Simulation summary

wurtzite GaN in P63mc, Ti on Ga's site, charge 0, spin 1/2, about Cs symmetry, nucleus: Ga with 4 N at 1.93 to 1.95 Å, 3.23 Å from the atom with the most spin, mean of 2 alike; hybrid DFT (HSE06) (remark: the isotropic part lacks core polarization); smallest-magnitude principal value of the ⁶⁹Ga hyperfine tensor 58.0 MHz; ⁶⁹Ga A-tensor eigenvalue of intermediate magnitude 58.5 MHz; ⁶⁹Ga A-tensor eigenvalue of largest magnitude 65.2 MHz